Simulation summary

## Li12As2BiP (Imm2), -1.2% uniaxial strain along [010]
DFT (r2SCAN) results
lattice constant a: 4.418 angstrom
b-axis length: 15.59 angstrom
c lattice constant: 7.668 angstrom
ρ: 2.975 g/cm^3
average nearest-neighbor distance: 2.535 angstrom
shortest Bi–neighbor distance in the first coordination shell: 2.649 angstrom

## nickel(III) fluoride (Pm-3m, cubic)
MACE-MPA-0 (machine-learned potential) results
bulk modulus B0: 50 GPa

## WAlO4 (C2/m), +1.2% biaxial strain in the (001) plane
v2-sregTM results
remark: doubtful
effective mass of electrons: 3.78 m_0

## Zn2SnSiO6 (R3, rhombohedral), cell parameters taken from Zn2SnGeO6
DFT (r2SCAN) results
average nearest-neighbor distance: 1.898 angstrom
average nearest-neighbor distance at the 6-coordinate Si site: 1.842 angstrom